At the rev-vdW-DF2 level, surface-bound SiBrCl₂ on silicon-terminated NbSi₂(101̄2) (remark: this method missed its lab check) shows an E_form using HCl, SiH₄, HBr and H₂ gases as references of -3.42 eV.

According to optB88-vdW//rev-vdW-DF2, AlF2 adsorbed on Ru(0001) (remark: the same calculation in rev-vdW-DF2 missed its lab check) has a formation energy referenced to solid Al and gas-phase HF and H₂ of -4.26 eV.

According to HSE06 (relaxed in HSE06), Cl_i defect in amorphous In-Ga-Zn oxide, cation ratio In:Ga:Zn = 5:1:3 (at a site where it rests at charge -1 as a chloride ion, with Cl bonded to Zn at 2.54 Å, Zn at 2.54 Å, Zn at 2.62 Å, In at 2.93 Å, Fermi level at the conduction band minimum, against ½Cl2) (remark: a learned potential made the glass; not checked against measurements; one site in one model) has an energy of formation for charge state -1 of -0.85 eV.

At the r2SCAN+rVV10//rev-vdW-DF2 level, NH₂NH on the (110) surface of molybdenum precovered with 7.1 NH species per nm² (1.12 nm² of surface per periodic cell) (remark: the same calculation in rev-vdW-DF2 missed its lab check on clean surfaces; the layer rearranges into a lower form than its reference; the layer has a lower arrangement that the search missed; the search may have missed a lower arrangement of the layer) shows a ΔE_f [NH₃(g)/H₂(g) reference] of 0.34 eV and a change in E_ads with respect to the pristine surface (positive = less strongly bound) of 0.69 eV.

According to DFT (r2SCAN), N on O's site in amorphous In-Zn oxide (In:Zn = 1:5) (at an O site originally bonded to Zn at 1.95 Å, Zn at 1.96 Å, Zn at 1.96 Å, Zn at 2.01 Å, Fermi level at the conduction band minimum, against ½N2 and ½O2) (remark: a learned potential made the glass; not checked against measurements, and a related check on crystals missed; a single hole may be bound too weakly; one site in one model) has an energy of formation for charge state 0 of 4.49 eV.

According to RPBE//rev-vdW-DF2, Mo(CH₃NCH₂) on Si-terminated hexagonal MoSi₂(101̄1) (remark: the same calculation in rev-vdW-DF2 missed its lab check) has an E_f (vs. Mo(s), CH₄(g), NH₃(g), H₂(g)) of 2.84 eV.

According to DFT (r2SCAN), the N_O defect in amorphous InGaZnO₄ with a low mass density of 5.24 g cm⁻³ (on a fourfold O site with Ga (1.86, 1.90 Å) and Zn (2.03, 2.27 Å) neighbors in the pristine host, Fermi energy at the conduction band edge, with respect to ½N₂ and ½O₂) (remark: a learned potential made the glass; not checked against measurements, and a related check on crystals missed; one site in one model; includes a lasting rearrangement of the glass; the holes would rather be in the valence band) has an energy of formation for charge state +1 of 6.02 eV.

According to rev-vdW-DF2, CCHCHC adsorbed on Rh(111) already carrying 3.0 I adatoms per square nanometre (1.01 nm² of surface per periodic cell) (remark: this method missed its lab check on clean surfaces) has a ΔE_f [CH₄(g)/H₂(g) reference] of 4.16 eV and a change in E_ads with respect to the pristine surface (positive = less strongly bound) of 0.19 eV.

According to optB88-vdW//rev-vdW-DF2, CH₃C bound to the Si-terminated (210) face of TiSi (unit cell with b < c < a) (remark: the same calculation in rev-vdW-DF2 missed its lab check) has a ΔE_f [CH₄(g)/H₂(g) reference] of 1.66 eV.

According to HSE06 (relaxed in HSE06), O_i defect in amorphous In-Ga-Zn oxide, cation ratio In:Ga:Zn = 2:1:2 (where the defect of charge 0 is a peroxide species, first O coordinated to Zn at 1.95 Å and In at 2.14 Å, second to In at 2.17 and 2.34 Å, E_F at the bottom of the conduction band, with respect to 1/2 O₂) (remark: a learned potential made the glass; not checked against measurements, and a related check on crystals missed; one site in one model) has an energy of formation for charge state 0 of 0.87 eV, an energy of formation for charge state -1 of 0.77 eV and an energy of formation for charge state -2 of -0.28 eV.

According to HSE06 (relaxed in HSE06), a single O₂ molecule in an interstitial position in amorphous 1:5 In-Ga oxide (void-adjacent site where it sits as triplet O₂ in charge state 0, neither O bonded to a metal, E_F at the CBM, relative to O₂ gas) (remark: a learned potential made the glass; not checked against measurements, and a related check on crystals missed; without dispersion; one site in one model; includes a lasting rearrangement of the glass) has an energy of formation for charge state -1 of 0.23 eV and an energy of formation for charge state -2 of -0.37 eV.

At the r2SCAN+rVV10//rev-vdW-DF2 level, Mo(NH₃)Cl₂(ads) on β-Mo₂N(001) (Mo/N-term.) (remark: the same calculation in rev-vdW-DF2 missed its lab check) shows an E_f (vs. Mo(s), HCl(g), NH₃(g), H₂(g)) of -4.30 eV.

According to rev-vdW-DF2, AlH2(N(CH3)3) adsorbed on W(110) (remark: this method missed its lab check; some starts fell apart, so it may be short-lived) has an E_f (vs. Al(s), CH₄(g), NH₃(g), H₂(g)) of -0.62 eV.

At the hybrid DFT (HSE06) level, interstitial hydrogen near the interface between Si₂N₂O and Si(001) (4.5 Å into the amorphous Si2N2O from interface 2, bonded to 1 N at charge +1, bonded to 2 Si at charge -1, Fermi level at the VBM of Si, against H2 molecules) (remark: one site in one model; not checked against measurements) shows a formation energy for a defect charge of 0 of 2.63 eV and a formation energy for a defect charge of -1 of 2.51 eV.

At the rev-vdW-DF2 level, SiClF on the Co/Si-terminated (100) surface of CoSi (remark: this method missed its lab check) shows an E_form using HF, SiH₄, HCl and H₂ gases as references of -2.88 eV.

According to optB88-vdW//rev-vdW-DF2, surface-bound Al(N(CH₃)₂)Cl on the aluminum/nickel-terminated (110) facet of NiAl (remark: the same calculation in rev-vdW-DF2 missed its lab check) has a formation energy E_f with respect to solid aluminum and gaseous CH₄, NH₃, HCl and H₂ of -1.62 eV.

According to RPBE//rev-vdW-DF2, Ti(CH3NCH2)(N(CH3)2)3 adsorbed on Al-terminated Al3Ti(110) (remark: the same calculation in rev-vdW-DF2 missed its lab check) has an E_f (vs. Ti(s), CH₄(g), NH₃(g), H₂(g)) of 8.66 eV.

According to r2SCAN+rVV10//rev-vdW-DF2, CHCHCHCHC on the Al/Rh-terminated (110) surface of RhAl (remark: the same calculation in rev-vdW-DF2 missed its lab check) has a ΔE_f [CH₄(g)/H₂(g) reference] of 7.03 eV.

At the optB88-vdW//rev-vdW-DF2 level, Hf(NH)Br on the Hf/N-terminated (100) surface of HfN (remark: the same calculation in rev-vdW-DF2 missed its lab check; the program warned about an electronic state) shows an E_f (vs. Hf(s), HBr(g), NH₃(g), H₂(g)) of -3.70 eV.

At the DFT (r2SCAN) level, near-interface O vacancy in SiO₂/GaN(11̄00) (a-SiO₂, distance to interface 2: 1.4 Å, site coordination: 2 Si, E_F = E_VBM(GaN), reference: O₂ molecule) (remark: one site in one model; not checked against measurements) shows a formation energy for a defect charge of +2 of 3.49 eV, a formation energy for a defect charge of +1 of 4.69 eV and a formation energy for a defect charge of 0 of 5.36 eV.

At the HSE06 (relaxed in HSE06) level, O-site F in amorphous In-Zn mixed oxide ([In]:[Zn] = 1:1) (O site, original bond lengths 1.96 Å (Zn), 2.02 Å (In), 2.14 Å (In), Fermi energy at the CBM, relative to ½F₂ and ½O₂) (remark: a learned potential made the glass; not checked against measurements; one site in one model) shows an energy of formation for charge state +1 of -1.45 eV and an energy of formation for charge state -1 of 0.42 eV.

According to rev-vdW-DF2, Ta(HF)(NH) adsorbed on N-terminated ε-TaN(10-11) (remark: this method missed its lab check; some starts fell apart, so it may be short-lived) has an E_f (vs. Ta(s), HF(g), NH₃(g), H₂(g)) of -1.19 eV.

According to r2SCAN+rVV10//rev-vdW-DF2, CH2CHCHC adsorbed on Si-terminated C54-TiSi2(111) (remark: the same calculation in rev-vdW-DF2 missed its lab check; the surface itself rearranges) has a ΔE_f [CH₄(g)/H₂(g) reference] of 4.84 eV.

According to hybrid DFT (HSE06), hydrogen-occupied oxygen vacancy (one H) in a-In-Ga-Zn-O, metal atomic ratio In:Ga:Zn = 1:4:1 (averaged over sites, E_F = CBM, ½O₂ and ½H₂ references) (remark: a learned potential made the glass; not checked against measurements) has an energy of formation for charge state +1 of 3.61 eV.